First-principles data

We ran PBEsol+DMFT on VWS4 (R3m, no. 160) and found that its largest paramagnetic-state d-shell local moment at long times is 0.472 μB, its largest instantaneous d-shell moment m<sub>inst</sub> is 1.813 μB and its quasiparticle mass enhancement is 1.453.

We ran HSE12s on the Hf-Fe-Zn compound Hf<sub>4</sub>FeZn<sub>3</sub> (P4/mmm, no. 123) (moments aligned ferromagnetically) (remark: doubtful) and found that its volume is 18.3 A^3/atom.

When TiTaO<sub>4</sub> (titanium tantalum oxide) (C2/m, no. 12) is calculated with CHGNet 0.3.0 (machine-learned potential), the lowest optical-branch frequency at the BZ center (negative for an imaginary mode) is 68.36 1/cm.

We ran TM on BeCdGeO<sub>4</sub> (I-4, no. 82) and found that its calculated smallest direct gap is 2.747 eV.

When the Li-Zn compound Li<sub>4</sub>Zn<sub>3</sub> (I4/mmm, no. 139) is calculated with PBEsol (remark: without LO-TO splitting), the highest optical phonon frequency at Γ is 375 1/cm.

When Mg<sub>6</sub>Zn<sub>3</sub>HgS<sub>2</sub>Te<sub>8</sub> (Cm, no. 8) (under biaxial strain of -2% in the (100) plane) is calculated with r2SCAN, the strain energy per atom is 6.026 meV/atom and the average in-plane stress (σ<sub>xx</sub> + σ<sub>yy</sub>)/2 (tensile > 0) is -1.643 GPa.

When the Ag-Co-Ni compound AgCo<sub>4</sub>Ni<sub>3</sub> (C2/m, no. 12) is calculated with r2SCAN, the ΔH<sub>f</sub> is 0.18 eV per atom.

We ran r2SCAN on the Mg-Sc-Sn compound MgScSn<sub>6</sub> (P4/mmm, no. 123) and found that its volume is 24.8 A^3/atom.

We ran LDA on Sr2HfPbO6 (R3) and found that its volume is 13.7 A^3/atom.

We ran optB88-vdW on the Fe-Ir-Zn compound FeIr<sub>2</sub>Zn (P4/mmm, no. 123) (under biaxial strain of +3% in the (001) plane) and found that its electronic DOS in a window of about ±0.4 eV centered on the Fermi energy is 0.830 states/eV per atom and its max. atomic spin moment m<sub>s</sub> is 2.575 μB.

When BaSrRhH<sub>5</sub> (barium strontium rhodium hydride) (Imm2, no. 44) (-1.2% [100] uniaxial strain) is calculated with HSE06 (remark: doubtful: the k-points may have missed a band edge, or a crossing of bands), the calculated energy band gap is 1.03 eV.

We ran HSE06 on Mn3Si (Pm-3n) (remark: doubtful) and found that its incompressibility is 66 GPa.

When W<sub>2</sub>S<sub>2</sub>SeTe (P3m1, no. 156) (under biaxial strain of -1% in the (0001) plane) is calculated with r2SCAN+D3(BJ), the strain energy per atom is 3.327 meV/atom and the average in-plane stress (σ<sub>xx</sub> + σ<sub>yy</sub>)/2 (tensile > 0) is -2.611 GPa.

We ran HISS+SOC on Nb8Ni3Au (C2/m) and found that its calculated energy band gap is 0.00 eV.

We ran HSE06 on the Nb-Mo compound NbMo<sub>15</sub> (Pm-3m, no. 221) and found that its incompressibility is 284 GPa.

When NaInAsH (P6<sub>3</sub>mc, no. 186) is calculated with r2SCAN, the ΔH<sub>f</sub> is -0.38 eV per atom.

We ran HSE06 on YScNb<sub>3</sub>C<sub>4</sub> (yttrium scandium niobium carbide) (Cm, no. 8) (under biaxial strain of +2.4% in the (001) plane) and found that its electronic DOS in a window of about ±0.2 eV centered on the Fermi energy is 0.271 states/eV per atom, its strain energy per atom is 21.14 meV/atom and its average in-plane stress (σ<sub>xx</sub> + σ<sub>yy</sub>)/2 (tensile > 0) is 10.12 GPa.

We ran PET-OMAD-S (machine-learned potential) on Cd<sub>2</sub>Pb<sub>2</sub>SeTe<sub>3</sub> (Fmm2, no. 42) and found that its lowest optical-branch frequency at the BZ center (negative for an imaginary mode) is 22.27 1/cm.

We ran AM05 on VRh (Pmma) (on the lattice of NbRh) and found that its magnetic moment per atom is 0.39 Bohr magnetons per atom.

When GeH2ClI (Pna21) is calculated with HSE06+D3, the calculated energy band gap is 4.69 eV.

We ran MACE-MPA-0 (machine-learned potential) on the Pd-Ni-Ag compound Pd<sub>9</sub>NiAg<sub>2</sub> (P4/mmm, no. 123) (under biaxial strain of -3% in the (001) plane) and found that its volume is 15.2 A^3/atom.

We ran MACE-MPA-0 (machine-learned potential) on BaCaZnSe<sub>3</sub> (barium calcium zinc selenide) (Cm, no. 8) and found that its incompressibility is 28 GPa.

We ran LDA on CsGeO<sub>6</sub>Cl (P312, no. 149) and found that its calculated smallest direct gap is 2.390 eV.

When LaScP<sub>2</sub> (lanthanum scandium phosphide) (R-3m, no. 166) is calculated with optB88-vdW, the calculated energy band gap is 0.00 eV.